Computed values

PBEsol predicts that the (10-11) surface of NbFe2AlC2 [P63/mmc] (no spin) has a surface energy of 2.30 J/m².

r²SCAN+rVV10 predicts that CuI2 [P42/nmc] has a formation energy of -0.14 eV per atom.